{"compound": "RuCuZn2", "space_group": "P4/mmm", "system": "neutral Cu vacancy, 32-atom cell", "method": "rMS-RPBEl", "N(E) within ~0.4 eV of EF [states/eV per atom]": 0.407}
{"compound": "Pt₂Cu₃Al₄", "space_group": "P2/m", "system": "Zn-for-Cu substitution (Zn_Cu) (next to 5 Al, 2 Cu and 3 Pt), sublattice concentration 1/12", "method": "r2SCAN", "N(E) within ~0.4 eV of EF [states/eV per atom]": 0.329}
{"compound": "Ta₄Ru", "space_group": "C2/m", "method": "r2SCAN+D3(BJ)", "N(E) within ~0.4 eV of EF [states/eV per atom]": 0.633}
{"compound": "Nb₄MoCN₄", "space_group": "P3m1", "system": "neutral missing Nb atom (v_Nb) (site 4 of 4), 40-atom supercell", "method": "HSE06", "N(E) within ~0.4 eV of EF [states/eV per atom]": 0.203}